Calculated properties

According to PBE, the (001) surface of MnTe2 [Pa-3] (12.6 Å film) (remark: doubtful: it includes the strain energy of another functional's geometry) has a surface energy per unit area of 0.3 J/m^2.